At the DD-r2SCAN level, the Ga-vacancy pair (Ga_Hf–V_O) in ordered Hf₀.₅Zr₀.₅O₂ (space group Pc) (on the O site with 2 Hf + 1 Zr neighbours at a mean 2.11 Å, net spin 1 μB at charge +2 and 0 μB at charge +1) (remark: the host also self-traps holes; from an extrapolated curve; such barriers missed their lab check, and real ones can be far lower) shows a classical h⁺ capture barrier (CCD curve crossing, q_initial = +1) of 0.03 eV and a Marcus barrier for hole capture in charge state +1 of 0.04 eV.

At the HSE level, a vanadium dopant on a Ti site in anatase (TiO₂) (net spin 1 μB at charge +2 and 0 μB at charge +1) (remark: the same atoms are lower as another defect; such barriers missed their lab check, and real ones can be far lower) shows a ΔE_b for electron capture, q = +2 (classical, from potential energy curves along the configuration coordinate) of 0.45 eV.

At the HISS level, a Se dopant on an O site in monoclinic ZrO₂ (on the O site with 3 Zr neighbours at a mean 2.09 Å, net spin 1 μB at charge +1 and 0 μB at charge 0) (remark: it has rearranged away from the named sites; one charge is never the lowest (negative U); from an extrapolated curve; such barriers missed their lab check, and real ones can be far lower) shows a ΔE_b for electron capture, q = +1 (classical, from potential energy curves along the configuration coordinate) of 0.87 eV.

According to r²SCAN, the H-O pair (Hᵢ–Oᵢ) in baddeleyite-type HfO₂ (net spin 1 μB at charge -2 and 0 μB at charge -3, in a metastable form at charge -3) (remark: one charge is never the lowest (negative U); the pair isn't bound at some charges; the carrier changes its orbital on the way; one vibration describes it poorly; such barriers missed their lab check, and real ones can be far lower) has a ΔE_b for electron capture, q = -2 (classical, from potential energy curves along the configuration coordinate) of 1.13 eV.

At the HSE level, a Zn dopant on a Si site in 4H-SiC (on the hexagonal site of Si, net spin 3 μB at charge +1 and 2 μB at charge 0) (remark: the spin is unsure; such barriers missed their lab check, and real ones can be far lower) shows a classical h⁺ capture barrier (CCD curve crossing, q_initial = 0) of 0.00 eV and a Marcus barrier for hole capture in charge state 0 of 0.01 eV.

At the DD-r2SCAN level, the Be-vacancy pair (Be_Ga–V_N) in gallium nitride (GaN) (net spin 1 μB at charge +1 and 0 μB at charge 0) (remark: one charge is never the lowest (negative U); from an extrapolated curve; such barriers missed their lab check, and real ones can be far lower) shows a classical h⁺ capture barrier (CCD curve crossing, q_initial = 0) of 0.02 eV.

According to HSE, interstitial H next to interstitial O in beta-Ga2O3 (space group C2/m) (net spin 1 μB at charge 0 and 0 μB at charge -1, in a metastable form at charge 0) (remark: one charge is never the lowest (negative U); the carrier changes its orbital on the way; such barriers missed their lab check, and real ones can be far lower) has a ΔE_b for electron capture, q = 0 (classical, from potential energy curves along the configuration coordinate) of 0.00 eV and a Marcus activation energy for electron capture by the defect in charge state 0 of 0.04 eV.